CsSc2F7 (Cmmm), neutral interstitial F, 30 atoms/cell by r2SCAN meta-GGA → net μ_spin per cell 1 Bohr magnetons, highest spin magnetic moment among all atomic sites 0.489 Bohr magnetons
CdAl4As4Se (R3m), Ge on the As site (site 1 of 4), 1 of 16 replaced by r2SCAN meta-GGA (remark: doubtful: the moment doesn't fit the electron count, so bands are partly filled on this k-mesh) → net μ_spin per cell 0.778 Bohr magnetons, highest spin magnetic moment among all atomic sites 0.195 Bohr magnetons
InGaS3 (P6_1), Mo on the Ga site, 1 of 6 replaced by r2SCAN meta-GGA → net μ_spin per cell 1 Bohr magnetons, highest spin magnetic moment among all atomic sites 0.671 Bohr magnetons
Zr6Si2O15F (P1), dopants close together by optB88-vdW (remark: doubtful: the moment doesn't fit the electron count, so bands are partly filled on this k-mesh) → net μ_spin per cell 0.792 Bohr magnetons, highest spin magnetic moment among all atomic sites 0.506 Bohr magnetons